According to r²SCAN, the interface between ScNiSi and BP(001) has an interface energy per unit area of 1.01 J/m2.
At the r²SCAN level, MoNi3 on Ge(111) shows an interface energy per unit area of 0.37 J/m2.
At the r²SCAN level, the interface between Ru and Ge(110) shows an interface energy per unit area of 1.15 J/m2.
At the r²SCAN level, the interface between Ta2B and Si(001) shows an interface energy per unit area of 1.01 J/m2.
According to r²SCAN, the interface between AgZn and 3C-SiC(001) has an interface energy per unit area of 1.58 J/m2.
According to r²SCAN, ZrN on diamond(110) has an interface energy per unit area of 4.33 J/m2.
At the r²SCAN level, the interface between ZrAg and AlGaN2(10-10) shows an interface energy per unit area of -1.00 J/m2.
At the r²SCAN level, the interface between Y3Si5 and Si(111), with interfacial Te shows an interface energy per unit area of 0.59 J/m2.